First-principles data

crystal & case & method & remark & quadrupole coupling constant C_Q of ¹¹⁵In [MHz] \\
\hline
a-InGaZnO₄ & In atom (bonded to 5 O; 2.96 Å from the defect) at interstitial H (charge -1; as H on metal; nearest metals Zn at 1.7 Å, Zn at 1.7 Å, Ga at 2.2 Å, In at 2.8 Å and In at 3.0 Å) & LAK on r2SCAN geometries & such values missed their lab check, which had only other elements; a learned potential made the glass; usually not the lowest form at this charge & 170 \\